Formula	Space group	Case	Method	Remark	Result
Zn2SnO4 (P4122) with a 3.12% W fraction on the Zn sublattice (7.7×10²⁰ cm⁻³)	-	uncharged dopants in a regular array, each next to 6 oxygen atoms, r2SCAN lattice as before doping, point symmetry 2 at the dopant, SOC ignored	LAK on r²SCAN geometries	not checked against measurements	relative band velocity at EF (doped/undoped, with the dopant-array band-folding correction) 0.98; Bloch spectral weight of the unfolded band at the Fermi level EF 98 %; W-projected weight of the band at EF 1.3 %; band weight on replaced host atom (undoped, at FS) 0.6 %
zincblende GaSb	-	antimony on the gallium site (Sb_Ga), net magnetization 1 μB (q = +1), 0 μB (q = 0)	r²SCAN	one charge would lose its carrier to a band	ΔQ in the one-dimensional configuration coordinate diagram (+1/0) 1.70 amu^½ Å; peak atomic displacement for the +1/0 charge-state pair 0.06 angstrom
CH2 adsorbed on Al-terminated D023-ZrAl3(110)	-	-	rev-vdW-DF2	-	Bader charge on the adsorbate (net) -1.41 e; ΔWF on adsorption, 1.47 nm² per adsorbate 0.08 eV; upper end of the adsorbate's harmonic vibrational spectrum 2999 cm-1
GaAs(110) surface with every topmost Ga capped by one OH and every topmost As by one H	-	F atom (in F5W; bonded to W; F-W 1.87 Å) of the adsorbed product of the step O-H* + WF6 → O-WF5* + HF, θ = 0.74 nm⁻²	r²SCAN+rVV10	the surface is metastable, as it has a lower form; the product may have lower forms	perpendicular height above the outermost heavy atom of the adsorbate-free substrate 3.4 angstrom
clean Cu(100) surface	-	band of the symmetric Cu-N stretch of N bonded to two C and two Cu (mixed with the motion of the slab's own bonds; one mode per cell) at the reacting site after the step SiMe3(NMe2) → SiMe3* + NMe2*, cell covering 1.0 square nanometres	rev-vdW-DF2	such values missed their lab check in r2SCAN+rVV10; the product may have lower forms	band position (harmonic approximation) 295 cm-1
gaseous InCl2(NMe2)	-	name: dichloro(dimethylamido)indium	G0W0@ωB97X-D3(BJ)//ωB97X-D3(BJ)	not checked against measurements	vertical ionization energy from occupied level 14 (counted from the HOMO, degenerate levels as one) 23.2 eV; vertical ionization energy from occupied level 15 (counted from the HOMO, degenerate levels as one) 24.0 eV; vertical ionization energy from occupied level 16 (counted from the HOMO, degenerate levels as one) 24.3 eV; vertical ionization energy from occupied level 17 (counted from the HOMO, degenerate levels as one) 25.6 eV; vertical ionization energy from occupied level 18 (counted from the HOMO, degenerate levels as one) 26.0 eV; vertical ionization energy from occupied level 19 (counted from the HOMO, degenerate levels as one) 26.0 eV
the reaction OH* → H* + O* on C54-TiSi2(131)	-	-	non-spin-polarized r²SCAN+rVV10//rev-vdW-DF2 in VASP	the same calculation in rev-vdW-DF2 missed its lab check; these minima needn't be the lowest	forward activation energy from the local minimum immediately preceding the transition state 0.691 eV; reverse barrier height measured from the first local minimum past the saddle point 1.265 eV
bare β-Si3N4(0001)	-	surface Si atom (bonded to 3 N, and to N of the adsorbate; 0.3 Å below the adsorbate-free surface's top heavy atom) beside intact adsorbed N2O, coverage 0.67 per nm²	HSE06 ΔSCF on r²SCAN+rVV10 geometries	its lab check passed, but had no case like this; the surface is metastable, as it has a lower form	Si 2p3/2 binding energy (referenced to the vacuum level of the adsorbate-free surface, calibrated to one measured line) 107.50 eV; Si 2p3/2 core-level shift with respect to the substrate line 0.69 eV
hexagonal HfB2	P6/mmm	C at a vacancy trap on the B sublattice, C with 3 B neighbors, incl. vacancy formation, μ_C from diamond, μ_B from pure B	r²SCAN+rVV10 on rescaled r²SCAN geometries	not checked against measurements	solution energy E_sol excluding zero-point energy 2.06 eV
4H-SiC	P63mc	Sc on Si's site next to vanadium (V, which isn't a vacancy) on Si's site, on the quasi-cubic site of Si and the quasi-cubic site of Si, net spin 1 μB at charge +1 and 0 μB at charge 0, in a metastable form at charge 0	r²SCAN	one charge would lose its carrier to a band	ΔQ in the one-dimensional configuration coordinate diagram (+1/0) 0.93 amu^½ Å; peak atomic displacement for the +1/0 charge-state pair 0.12 angstrom
wurtzite GaN	-	calcium substitutional on gallium (Ca_Ga), charge +1, spin 1, about Cs symmetry, nucleus: Ga with 4 N at 1.93 to 1.95 Å, 4.68 Å from the atom with the most spin, mean of 2 alike	HSE06	-	net spin within the atom's Voronoi cell 0.003 electrons; spin-up minus spin-down p occupation in the atom's PAW sphere 0.004 electrons; atomic d spin population ρd (PAW sphere) 0.002 electrons
2×1-reconstructed Si(100) slab with both atoms of every dimer singly F-terminated	-	C atom (bonded to H, 2 C and Hf; one of 5 alike) of intact adsorbed HfCp(NMe2)3, θ = 0.85 nm⁻²	PBEsol ΔSCF on r²SCAN+rVV10 geometries	its lab check passed, but had no case like this; partly dissociated, with a bond stretched by over 18%; at best metastable, as a reacted form is lower	C 1s binding energy (referenced to the vacuum level of the adsorbate-free surface, calibrated to one measured line) 290.60 eV
all-amorphous Hf0.5Zr0.5O2-on-SiO2 stack	-	O atom (bonded to 1 Si at 1.60 Å and 1 Hf at 2.00 Å with an angle of 101°; 2.3 Å from the defect's centre; 1.4 Å into the amorphous SiO2 from the interface) at interstitial H (charge -1; 2.5 Å into the amorphous SiO2 from the interface) in a stack	r²SCAN ΔSCF on HSE06 geometries	atoms' shifts narrowly missed their lab check; one small model of the interface; includes this model's interface dipole	oxygen 1s binding energy minus its average over the interior of the amorphous Hf0.5Zr0.5O2 lacking the defect -0.10 eV
H2O(ads) on (CH3)3CN-precovered Mo(321) with a (CH3)3CN areal density of 3.0 × 10^14 cm⁻²	-	1.67 nm² of surface per periodic cell	rev-vdW-DF2	the layer rearranges into a lower form than its reference; the search may have missed a lower arrangement of the layer	smallest bond length between O of the adsorbate and Mo of the surface 2.35 angstrom; longest O-H bond length in the adsorbate 1.00 angstrom
product complex of the gas-phase ligand exchange Cu(iPr-amd) + TiCl4 → CuCl + Ti(iPr-amd)Cl3	-	singlet; iPr-amd: N,N'-diisopropylacetamidinate	ωB97X-D3(BJ)	-	r_Cu–N (bond cleaved in the reaction) 3.00 angstrom; Cu-N Mayer bond order (bond broken by the reaction) 0.00; r_Ti–Cl (bond cleaved in the reaction) 4.06 angstrom; Ti-Cl Mayer bond order (bond broken by the reaction) 0.03; Cu–Cl separation for the bond created by the reaction 2.11 angstrom; copper-chlorine bond order from Mayer analysis for the bond that the reaction forms 0.86
substitutional S on one Al site 2.9 Å below the Al-terminated NiAl(100) surface	-	-	rev-vdW-DF2	this method missed its lab check on pure metals; run without spin, though it may be magnetic	solute segregation energy (zero at the corresponding site 5.7 Å deep, negative where this site is more stable) -0.60 eV
hafnon (HfSiO4)	-	phosphorus–nitrogen complex (P_Si–N_O), -1 charge state, S = 1/2, symmetry close to C1	r²SCAN on HSE06 geometries	this charge is never the stable one	total spin population on the Hf atoms 0.72 electrons; total spin population on the N atoms 0.00 electrons; total spin population on the O atoms 0.24 electrons; total spin population on the P atoms 0.01 electrons; total spin population on the Si atoms 0.03 electrons
a-HfO2 (6.7 F/nm²)	-	C atom (bonded to 2 H, C and S) of intact adsorbed EtSH, θ = 0.84 nm⁻²	PBEsol ΔSCF on r²SCAN+rVV10 geometries	its lab check passed, but had no case like this; one small patch, and a learned potential made the glass; the surface is metastable, as it has a lower form	C 1s binding energy (referenced to the vacuum level of the adsorbate-free surface, calibrated to one measured line) 291.46 eV
reaction Ni(CH3C(CH2)CH3)Cl* → NiCl* + CH3C(CH2)CH3* on Al-terminated Ni2Al3(10-11)	-	-	harmonic transition-state theory on RPBE//rev-vdW-DF2	-	log10 k_fwd (s⁻¹) at 200 °C 8.6; log10 k_fwd (s⁻¹) at 300 °C 9.6; log10 k_fwd (s⁻¹) at 400 °C 10.3; base-10 logarithm of the per-site reverse rate constant in s⁻¹ at 300 °C and unit coverages 7.0
AuAl2	Fm-3m	Li on Au's site, rich limits set by the pure elements or spontaneous vacancies, ignoring other compounds	RPBE on r²SCAN geometries	not checked against measurements	dissolution energy of Li from bulk Li (Au-rich) 2.22 eV; dissolution energy of Li from bulk Li (Al-rich) 0.96 eV
Si32P4O74 supercell representing PSG with Si/P = 8	-	reaction Si-O + H2S → Si-SH + H-O of one molecule with one Si-O bond, one bond selected for low ETS, r = 1.63 Å, CN(attacked Si) = 4 O, CN(leaving O) = 2 Si, θ(Si–O–Si) = 127°	r²SCAN+rVV10	this method missed its lab check on reaction energies; the glass is a bond-switching model	ΔG of reaction at 25 °C, 1 bar per gas 1.11 eV; ΔG of reaction at 400 °C, 1 bar per gas 1.72 eV; ΔG of reaction at 900 °C, 1 bar per gas 2.48 eV
β-Ga2O3	C2/m	S on O's site next to a vacancy of Ga, on the Ga site with 4 O neighbours at a mean 1.84 Å and the O site with 3 Ga neighbours at a mean 1.87 Å, net spin 0 μB at charge +3 and 1 μB at charge +2	HSE06	it has rearranged away from the named sites; the same atoms are lower as another defect; one charge is never the lowest (negative U); one vibration describes it poorly; such values missed their lab check	SHR in charge state +3, from the geometry of charge state +2 90; effective vibrational energy ħΩ of the charge +3 state along the +3/+2 configuration coordinate 16 meV; effective vibrational energy ħΩ of the charge +2 state along the +3/+2 configuration coordinate 21 meV
interstitial H in amorphous In-Ta oxide (In:Ta = 5:1)	-	-	DD-PBE0	a learned potential made the glass; not checked against measurements; single trapped electrons weren't searched, and may be lower in hybrids; some of its traps are shallow in r2SCAN, and may ionise in a larger cell	standard deviation of the (+1/-1) charge transition level over sites 0.25 eV; site-to-site variation (standard deviation) of the +1/-1 level, after any energetically favorable hop at each charge 0.24 eV
amorphous In-Ga-Zn oxide (In:Ga:Zn = 4:2:3)	-	O atom (neighbours Ga at 1.93 Å (which has 5 O), In at 2.12 Å (6 O), In at 2.27 Å (5 O), Zn at 2.31 Å (4 O); 2.5 Å from the defect) at an O vacancy with one H 2.8 Å away (charge -1; as H on metal; the missing O was bonded to 3 In; the metals nearest to the vacant site are In at 1.9 Å, In at 2.0 Å, In at 2.5 Å, In at 3.1 Å and In at 3.2 Å)	r²SCAN	such values missed their lab check; a learned potential made the glass; metals trap two of the electrons, and in HSE06 such forms are almost never as stable as charge +1; the sign means little, as η is near 1	oxygen-17 quadrupolar coupling C_Q -2.40 MHz; EFG tensor asymmetry 0.86
SiO2 on 4H-SiC(0001) and (000-1)	-	Si atom (bonded to 4 C at 1.84 to 1.88 Å; bonded to the added C; 5.8 Å into the 4H-SiC from the interface at the Si face (0001) of 4H-SiC) at interstitial C (charge +1; spin moment 1 μB; 6.8 Å into the 4H-SiC from the interface at the Si face (0001) of 4H-SiC) in a stack	PBEsol ΔSCF on HSE06 geometries	atoms' shifts narrowly missed their lab check; one small model of the interface; the frozen core made Si's shifts 12% too large in test molecules	initial-state (IS) core-level shift ΔEIS of Si 2p, with the mean binding energy inside defect-free 4H-SiC taken as zero 0.51 eV; final-state contribution to the Si 2p core-level shift relative to the mean line inside defect-free 4H-SiC -0.09 eV
hexagonal TaN	P-6m2	free-standing (0001) nanofilm (thickness 3.03 nm), 21-atomic-layer slab, Ta termination on both surfaces, 300 K, current ∥ [11-20]	PBEsol + non-self-consistent spin-orbit coupling on rescaled r²SCAN geometries	not checked against measurements; functionals differ widely on its moments	G_ball/W (ΔEF = -0.2 eV) 10.9 G₀/nm; G_ball/W (ΔEF = -0.1 eV) 9.92 G₀/nm; G_ball/W (ΔEF = +0.1 eV) 7.19 G₀/nm; G_ball/W (ΔEF = +0.2 eV) 6.02 G₀/nm
the aqueous cleavage of the Si-C bond of Si(CH3)(OH)2-CH3 (a cluster model of a low-k organosilicate) by OH⁻	-	3 further explicit waters, etchant at 1 mol/L, associative path	DLPNO-CCSD(T)/CBS//B3LYP-D4 plus ωB97M-V/SMD solvation	this method missed its lab check; B3LYP-D4 and ωB97M-V disagree, so the saddle may be misplaced	ΔG‡(25 °C, largest rise from reactants or any earlier minimum) 136.7 kJ/mol; log10(k_Eyring/s⁻¹) per bond at 25 °C with 1 mol/L etchant -11.2
ZnTe	F-43m	Cl on Te's site next to P on Te's site, charge 0, Cs symmetry, local vibrational mode: the 3rd highest of 9, mainly a stretch of Zn-P	r²SCAN	-	harmonic wavenumber ν̃ 322 cm-1; harmonic mode frequency ω (64-site supercell, Brillouin zone sampled at one point) 323 cm-1
short-circuited metal-insulator-metal stack (metal: Mo(110), insulator: wurtzite Al0.67Sc0.33N(0001))	-	8 cation planes thick, ordered alloy with zigzag chains of the rarer cation, bcc Mo strained to fit the film, single domain, with Mg in place of all the outermost cations at its top interface, at the bottom electrode	RPBE on r²SCAN+rVV10 geometries	the same calculation in r2SCAN+rVV10 missed its lab check; an interface reacted; includes any change in the interface's bonding	n-type SBH difference between polarization states (away from minus toward the electrode) -0.48 eV
Ge(001)-(2×1):H	-	reaction AsH3(g) + H* → AsH2* + H2(g) (exchange with a surface group; the two bonds swap partners) at a surface Sn atom next to Ge, cell cross-section 2.56 nm² parallel to the surface	HSE06-D3(BJ)//r²SCAN+rVV10	not checked against measurements	reactant adsorption energy (negative if bound) -0.31 eV; net reaction energy including product desorption, from separated reactants to separated products -0.75 eV; pre-desorption reaction energy, from separated reactants to adsorbed products -0.82 eV; E_des of the gaseous product 0.07 eV
Pd in place of one Al atom in the top plane of the Al/Rh-terminated RhAl(110) surface	-	-	r²SCAN+rVV10 on rescaled rev-vdW-DF2 geometries	the same calculation in rev-vdW-DF2 missed its lab check on pure metals	substitution energy E_sub (Pd on the Al site, elemental solid reference states) 2.10 eV; solute segregation energy (zero at the corresponding site 4.3 Å deep, negative where this site is more stable) -0.68 eV
gas-phase reaction MoF6 + SiH3NHSiH3 → Mo(N(SiH3)2)F5 + HF	-	second reactant: a molecular model of an imide bridge; surface modeled: silicon nitride	transition-state theory with Eckart tunneling on ωB97M-V//ωB97X-D3(BJ)	not checked against measurements	log10 of the reaction efficiency k/k_coll at 400 °C in the high-pressure limit -12.4